We ran r2SCAN on Ca2 Ga3 Rh2 Sn1 (No. 8) and found that its elastic constant (C44) is 60.6 GPa, its elastic constant (C55) is 35.9 GPa, its elastic constant (C66) is 26.1 GPa, its elastic constant (C15) is 1.6 GPa, its elastic constant (C25) is 0.8 GPa and its elastic constant (C35) is -3.4 GPa. We ran r2SCAN+rVV10 on C4H2KN5O6 (No. 14) and found that its elastic constant (C46) is -2.5 GPa. When Hf2 Nb1 Rh1 (No. 123) is calculated with r2SCAN, the elastic constant (C11) is 196 GPa, the elastic constant (C12) is 174 GPa, the elastic constant (C13) is 113 GPa, the elastic constant (C33) is 217 GPa, the elastic constant (C44) is 78.7 GPa and the elastic constant (C66) is 62.5 GPa. When Au1 La1 O2 (No. 166) is calculated with r2SCAN, the elastic constant (C11) is 153 GPa, the elastic constant (C12) is 67.0 GPa, the elastic constant (C13) is 79.4 GPa, the elastic constant (C33) is 205 GPa, the elastic constant (C44) is 4.5 GPa and the elastic constant (C14) is 0.0 GPa. When Mn1 Rh3 Zn2 (No. 65) is calculated with r2SCAN, the elastic constant (C44) is 116 GPa, the elastic constant (C55) is 117 GPa and the elastic constant (C66) is 50.2 GPa. When NiPdF5 (P-1) is calculated with r2SCAN+U, the elastic constant (C11) is 66.8 GPa, the elastic constant (C12) is 27.2 GPa, the elastic constant (C13) is 44.1 GPa, the elastic constant (C22) is 73.8 GPa, the elastic constant (C23) is 32.3 GPa and the elastic constant (C33) is 90.4 GPa. We ran r2SCAN on Cu1 Lu2 O14 S2 Te2 (No. 2) and found that its elastic constant (C45) is 1.5 GPa, its elastic constant (C46) is -7.5 GPa and its elastic constant (C56) is 2.8 GPa. We ran r2SCAN on Y4RhAl (F-43m) and found that its elastic constant (C11) is 111 GPa, its elastic constant (C12) is 43.2 GPa and its elastic constant (C44) is 31.0 GPa. When La1 Ni1 Sb1 (No. 186) is calculated with r2SCAN, the elastic constant (C11) is 142 GPa, the elastic constant (C12) is 90.0 GPa, the elastic constant (C13) is 57.4 GPa, the elastic constant (C33) is 107 GPa and the elastic constant (C44) is 44.5 GPa. When O7 P2 U1 (No. 1) is calculated with r2SCAN+U, the elastic constant (C45) is -0.2 GPa, the elastic constant (C46) is 0.2 GPa and the elastic constant (C56) is 0.4 GPa. When Ca6 Mg2 Sr1 (No. 12) is calculated with r2SCAN, the elastic constant (C46) is -1.5 GPa. When lithium niobate (LiNbO3) (No. 15) is calculated with r2SCAN, the elastic constant (C44) is 7.6 GPa, the elastic constant (C55) is 25.7 GPa, the elastic constant (C66) is 47.5 GPa, the elastic constant (C15) is -18.4 GPa, the elastic constant (C25) is -0.2 GPa and the elastic constant (C35) is -12.8 GPa.